HSE06 on r2SCAN+rVV10 geometries gives a freestanding (010)-oriented HfO<sub>2</sub> thin film 6 cation layers thick, cut from the ferroelectric orthorhombic Pca2_1 phase (polar axis c, at -3% biaxial strain, bare) (remark: not checked against measurements; the k-mesh can miss a band edge) an electron affinity (from the bulk band edge, mean of both faces) of 2.62 eV. r2SCAN+rVV10 gives an isolated slab with 8 metal-atom layers built from bulk P21/c Hf<sub>0.5</sub>Zr<sub>0.5</sub>O<sub>2</sub> in the (111) orientation (Hf and Zr in alternate planes, bare) (remark: not checked against measurements; the k-mesh can miss a band edge) an electron affinity (from the bulk band edge, mean of both faces) of 3.04 eV. HSE06 on r2SCAN+rVV10 geometries predicts that an isolated slab with 6 metal-atom layers built from bulk P21/c ZrO<sub>2</sub> in the (011) orientation (bare) (remark: not checked against measurements; the k-mesh can miss a band edge) has an electron affinity (from the bulk band edge, mean of both faces) of 1.70 eV.